Simulation summary

When a neutral Ti-on-Zn antisite (TiZn) in cubic Ti3ZnN (Pm-3m) (35-atom cell, from the pure elements) is calculated with HSE06 hybrid DFT (remark: doubtful: it includes the strain energy of another functional's geometry), the formation energy E_f is 0.55 eV.
When a neutral N monovacancy (VN) (site 8 of 8) in trigonal InGa4Al3N8 (P3m1) (48-atom cell, from the pure elements) is calculated with LAK (remark: doubtful: it includes the strain energy of another functional's geometry), the formation energy E_f is 5.62 eV.
When a neutral Pd monovacancy (VPd) in tetragonal Y5PdCu4 (P4/mmm) (40-atom cell, from the pure elements) is calculated with N12 (remark: doubtful: it includes the strain energy of another functional's geometry), the formation energy E_f is 2.26 eV.
We ran r2SCAN meta-GGA on a neutral O monovacancy (v_O) (3-fold site) in monoclinic ZrVO4 (P2/c) (24-atom cell, from the pure elements) and found that its formation energy E_f is 4.63 eV.